Simulation summary

CdSiNSb (112̄0) (P3m1), 7.8 Å thick layer | r²SCAN | average nearest-neighbour interatomic distance 2.020 Å | film thickness (nucleus to nucleus) 6.862 Å | minimum nearest-neighbour distance 1.627 Å
Ag₉GaSn₂ (P3̄m1) | PET-MAD-S 1.6 (machine-learned potential) | Voigt–Reuss–Hill shear modulus 14.87 GPa | Young's modulus (Voigt–Reuss–Hill average) 41.77 GPa | maximum phonon frequency at Γ (simulation cell) 149.7 1/cm | mixing enthalpy with respect to Pm3̄m Ag₃Ga and Pm3̄m Ag₃Sn 7.201 meV/atom | Poisson's ratio from the Hill-averaged bulk and shear moduli 0.404 | vL (polycrystal) 3.099 km/s
Ni8Al4Bi3Sb (Cm) | LDA | average DOS within approximately ±0.4 eV of the Fermi level 0.447 states/eV per atom | mixing enthalpy with respect to Pmn21 Ni₂AlBi and Pmn21 Ni₂AlSb 8.309 meV/atom
PbAs₂Se₂Te₂ (R3̄m), 2D sheet, 1 layer thick | LDA | ionization potential 5.32 eV
Hf₂Ti₃NbN₆ (C2/m) | r²SCAN | average DOS within approximately ±0.4 eV of the Fermi level 0.405 states/eV per atom
Ga₄AsN₃ (P4̄3m), Al-on-Ga substitution, 1/16 substitution | PBEsol | substitution energy E_sub -1.26 eV
Sr-122 (1 0 1) (I4/mmm), 11.3 Å thick layer | PBEsol (remark: doubtful) | average DOS within approximately ±0.2 eV of the Fermi level 1.147 states/eV per atom
scheelite-type yttrium orthovanadate (0 0 1) (I4₁/a), 11.1 Å thick layer | PBEsol | E_surf 0.77 J/m^2
Ta₂PdSe₆, 2D sheet | PBE | electron work function 5.06 eV
KYS₂ (112̄0) (R3̄m), 6.1 Å thick layer | r²SCAN (remark: doubtful: it includes the strain energy of another functional's geometry) | E_surf 0.85 J/m^2
Ir₂ZnSi₂ (0001) (P3̄m1), 5.5 Å thick layer | WC | average DOS within approximately ±0.2 eV of the Fermi level 0.295 states/eV per atom
Lu₄ScGaAl₂O₁₂ (R3) | PBEsol | mass per unit volume 7.701 g/cm3 | average nearest-neighbour interatomic distance 1.999 Å | a-axis length 5.318 Å | length of lattice vector c 28.01 Å | mean Ga–neighbor distance (6 nearest neighbors) 2.067 Å | mean Sc–neighbor distance (6 nearest neighbors) 2.134 Å